Calculated properties

We ran r²SCAN on SnRhCl₅ in P2₁2₁2₁, #19 and found that its density is 3.00 g/cm³, its energy above competing phases is -2 meV/atom and its cohesive energy is 3.17 eV/atom.